Simulation summary

second transition state of H3PO4-aided water attack on the silicon nitride model cluster Si(OH)2F-NHSiH3 in aqueous solution (Si–N cleavage pathway), 3 further explicit waters, etchant at 1 mol/L, associative path; at this point: H transfer / ωB97M-V/SMD//B3LYP-D4 / Si-N Wiberg bond order (bond to the leaving group): 0.62 / intrinsic atomic orbital (IAO) charge on the Si center: 1.90 e / IAO partial charge of the leaving nitrogen atom: -1.09 e
CH3CH2CHC(ads) on Ni(111) / optB88-vdW//rev-vdW-DF2 (remark: the same calculation in rev-vdW-DF2 missed its lab check) / energy of formation from CH4(g) and H2(g): 2.93 eV
CH2CHCH2 on Si-terminated RhSi(011) in the MnP structure, indexed with b < a < c / rev-vdW-DF2 / net adsorbate charge (Bader partitioning of the electron density): -0.65 e / ΔΦ (after minus before adsorption) at one adsorbate per 1.58 nm²: -0.43 eV / highest harmonic vibrational frequency of the adsorbate: 3064 cm-1
reaction of Hf(NH2)3(NHHf(NH2)3) with H2O2 in water to yield Hf(NH2)4 and Hf(NH2)3(OOH), purely implicit solvation in pure water, undissociated molecules at 1 M / PBE0-D3(BJ)/SMD//B3LYP-D4 (remark: checked against only a few measurements) / reaction free energy at 25 °C: -57.7 kJ mol⁻¹
step H2O* + Cl* → HCl* + OH* on Al3Ta(110) with Al termination / r²SCAN+rVV10//rev-vdW-DF2 (remark: not checked against measurements) / energy change of the surface reaction, each species adsorbed on its own: 0.48 eV
amorphous InGaZnO_x (In/Ga/Zn molar ratio 3/1/1), O atom (bonded to 3 In and 1 Zn at 2.03 to 2.32 Å), pristine structure from quench run 1 / HSE06 on r²SCAN geometries (remark: such values missed their lab check; a learned potential made the glass) / ¹⁷O C_Q: -2.46 MHz
amorphous Si3N4 with 4.3 NH2 and 4.3 NH per nm², MoO2Cl2 adsorbed on a full inhibitor layer of phenol (bound by phenol → C6H5O* + H*; 1.7 per nm²), less one molecule per cell,, 1.16 nm² cell / r²SCAN+rVV10 (remark: one patch of a glass that a learned potential made; the slab has a lower form) / minimum interatomic distance between Cl of the adsorbed molecule and H of the substrate surface: 2.46 Å / minimum interatomic distance between O of the adsorbed molecule and H of the substrate surface: 1.93 Å / minimum interatomic distance between Mo of the adsorbed molecule and N of the substrate surface: 2.20 Å / z(Mo, precursor) − z(top heavy atom, undisturbed layer): -2.7 Å / net charge of the adsorbed molecule by Bader charge analysis: -0.25 e
gas-phase dissociative ionization e⁻ + Ir(MeCp)(CO) → Ir(MeCp) + CO⁺ + 2 e⁻ / r²SCAN-D4//ωB97X-D3(BJ) (remark: not checked against measurements; a ground state's spin is unsure) / thermodynamic energy threshold E_thr at 0 K: 17.19 eV